First-principles data

formula  symmetry  system  theory  magnetic moment [μB/atom]  expt.
CaCrRh$_{2}$  P4/mmm, No. 123  -  WC  0.50  -
LaFeO$_{3}$  Imma, No. 74  +1.6% equibiaxial strain in (001), other strain components zero  DFT-HSE06  1.00  unstrained LaFeO3 (orthorhombic perovskite, Pnma): saturation moment per atom = 0.0088 μB (single crystal, in a saturating field, weak ferromagnetic moment of canted antiferromagnet)